DFT results

Calculations on a hexagonal Zr(0001)/trigonal Zr5Te6(10-11) stack with r2SCAN+rVV10 yield an ideal work of separation of 1.91 J/m2, a shortest nearest-neighbor distance across the interface of 2.73 Å and a work function of Zr minus that of Zr5Te6 of 0.31 eV.

With r2SCAN+rVV10, we obtain for a GaSe(0001) (P63/mmc)/rhombohedral RbHoSe2(0001) stack an ideal work of separation of 0.19 J/m2, a shortest nearest-neighbor distance across the interface of 3.47 Å and an interfacial dipole energy of 1.92 eV.

With r2SCAN+rVV10, we obtain for P21/c La2SiO5(100) on R-3m Sr2NBr(0001) an ideal work of separation of 0.25 J/m2, a shortest nearest-neighbor distance across the interface of 3.21 Å and an interfacial dipole energy of -0.20 eV.

Calculations on a cubic Pt(111)/rhombohedral KNdTe2(10-14) stack with r2SCAN+rVV10 (remark: this method failed a lab check: work of separation) yield an ideal work of separation of 1.69 J/m2.

With r2SCAN+rVV10, we obtain for a hexagonal CaIn2P2(0001)/monoclinic As2Te3(001) stack an ideal work of separation of 0.96 J/m2, a shortest nearest-neighbor distance across the interface of 2.63 Å and an interfacial dipole energy of -0.17 eV.

With r2SCAN+rVV10, we obtain for a cubic Pt(100)/tetragonal InPS4(100) stack (remark: this method failed a lab check: work of separation) an ideal work of separation of 2.04 J/m2.

With r2SCAN+rVV10, we obtain for a 6H SiC(0001)B/tetragonal CaCrO4(110) stack an ideal work of separation of 3.08 J/m2, a shortest nearest-neighbor distance across the interface of 1.79 Å and an interfacial dipole energy of 0.94 eV.

With r2SCAN+rVV10, we obtain for a tetragonal Sr4P2O(110)/rhombohedral NaErS2(0001) stack an ideal work of separation of 0.96 J/m2, a shortest nearest-neighbor distance across the interface of 2.85 Å and an interfacial dipole energy of 0.83 eV.

With r2SCAN+rVV10, we obtain for the interface between Re(0001) and SrMoO3(110) (cubic perovskite structure) an ideal work of separation of 2.46 J/m2, a work of adhesion (capped at twice the metal surface energy) of 2.46 J/m2, a contact angle θ of 103 deg and a metal–substrate distance of 1.37 Å.

With r2SCAN+rVV10, we obtain for the interface between Ni(001) and AlN(10−10) (wurtzite structure) (remark: this method failed its lab check) an ideal work of separation of 2.90 J/m2, a work of adhesion (capped at twice the metal surface energy) of 2.90 J/m2 and a contact angle θ of 90 deg.

Calculations on a hexagonal Hf5Si3(10-10)/cubic SrTiO3(110) stack with r2SCAN+rVV10 (remark: this method failed a lab check: work of separation) yield an ideal work of separation of 2.72 J/m2.

With r2SCAN+rVV10, we obtain for P63/mmc Ru(10-10) on Pm-3m SrTiO3(100) (remark: this method failed a lab check: work of separation) an ideal work of separation of 2.33 J/m2.

Calculations on a cubic AlSb(100)/tetragonal SnO(001) stack with r2SCAN+rVV10 yield an ideal work of separation of 0.37 J/m2, a shortest nearest-neighbor distance across the interface of 2.82 Å and an interfacial dipole energy of 0.92 eV.

Calculations on an orthorhombic GeS(100)/trigonal HfSe2(0001) stack with r2SCAN+rVV10 yield an ideal work of separation of 0.31 J/m2, a shortest nearest-neighbor distance across the interface of 3.30 Å and an interfacial dipole energy of -0.09 eV.

Calculations on a cubic ZrRu(110)/tetragonal K2HgO2(001) stack with r2SCAN+rVV10 (remark: this method failed a lab check: work of separation) yield an ideal work of separation of 1.63 J/m2.

Calculations on a cubic Al(111)/rhombohedral Cs2O(0001) stack with r2SCAN+rVV10 (remark: this method failed a lab check: work of separation) yield an ideal work of separation of 0.42 J/m2.

With r2SCAN+rVV10, we obtain for a hexagonal La(0001)/tetragonal TiGa3(101) stack an ideal work of separation of 2.75 J/m2, a shortest nearest-neighbor distance across the interface of 2.94 Å and a work function of La minus that of TiGa3 of -1.11 eV.

Calculations on P4/mbm YB4(001) on P4132 Ta3Al2C(100) with r2SCAN+rVV10 yield an ideal work of separation of 4.02 J/m2, a shortest nearest-neighbor distance across the interface of 1.63 Å and a work function of YB4 minus that of Ta3Al2C of 0.31 eV.

With r2SCAN+rVV10, we obtain for an orthorhombic WTe2(001)/tetragonal CdAs2(100) stack (remark: this method failed a lab check: work of separation) an ideal work of separation of 0.35 J/m2.

Calculations on a tetragonal WSi2(101)/tetragonal MnO2(110) stack with r2SCAN+rVV10 (remark: this method failed a lab check: work of separation) yield an ideal work of separation of 2.09 J/m2.

With r2SCAN+rVV10, we obtain for the interface between CuZn(110) and LiGaO2(010) (β-NaFeO2 structure) (remark: this method failed a lab check: a work of adhesion's change between two substrates) an ideal work of separation of 1.13 J/m2, a work of adhesion (capped at twice the metal surface energy) of 1.13 J/m2 and a contact angle θ of 108 deg.

With r2SCAN+rVV10, we obtain for the interface between Sn(100) and ReB2(11−20) (rhenium diboride structure) an ideal work of separation of 2.52 J/m2, a work of adhesion (capped at twice the metal surface energy) of 1.19 J/m2, a contact angle θ of 0 deg and a metal–substrate distance of 2.12 Å.

Calculations on a tetragonal YVO4(100)/rhombohedral GaGeTe(0001) stack with r2SCAN+rVV10 yield an ideal work of separation of 0.29 J/m2, a shortest nearest-neighbor distance across the interface of 3.21 Å and an interfacial dipole energy of 0.03 eV.

Calculations on a hexagonal MoN(11-20)/hexagonal MoS2(0001) stack with r2SCAN+rVV10 (remark: this method failed a lab check: work of separation) yield an ideal work of separation of 1.35 J/m2.